First-principles data

C1 Mg1 Sc1 Sn1 Ti1 (No. 47) by DFT-PBEsol => Debye temperature derived from elastic moduli 528.4 K
intermetallic ZnPt₂In (No. 25), keeping the MgPt₂In lattice by BEEF-vdW => electronic density of states near the Fermi level (within about 0.2 eV) 0.322 states/eV per atom, average band velocity magnitude at EF 9.488 10⁵ m/s
Al1 As1 In3 N3 (No. 8) by DFT-r2SCAN => cell volume per atom 16.6 Å³ per atom
intermetallic CrIr₅ (No. 65) by r2SCAN+rVV10 => electronic density of states near the Fermi level (within about 0.2 eV) 0.715 states/eV per atom, electron spin polarization in an energy window around EF 23.09 %, largest on-site spin moment 2.279 μB
intermetallic ScPt₂Zn₃ (No. 191), ε_biax = -0.5% in the (0001) plane by HISS => theoretical energy band gap 0.00 eV
NaGaGeO4 (I-4) by DFT-r2SCAN => unit cell dimension a 5.097 angstrom, unit-cell parameter c 7.690 angstrom, density 3.813 g/cm³, mean nearest-neighbour (NN) spacing 1.856 angstrom
In₃AlP₄ (indium aluminum phosphide) (No. 156) by DFT-PBEsol => lowest zone-centre optic mode frequency (negative when imaginary) 44.73 1/cm, κl,avg (300 K) 31.73 W/m·K, κL perpendicular to c at room temperature 35.08 W/m·K, lattice contribution to the c-axis thermal conductivity at room temperature 25.04 W/m·K, lattice thermal conductivity (κxx + κyy + κzz)/3 at room temperature with one isotope per element 31.85 W/m·K
InGaS₂ (indium gallium sulfide) (No. 11) by DFT-HSE06 => formation energy -0.59 eV per atom